DFT results

1. Nd2PdSi3 (P6/mmm, hexagonal): DFT (r2SCAN) mean screening shift of Pd 3d5/2 0.68 eV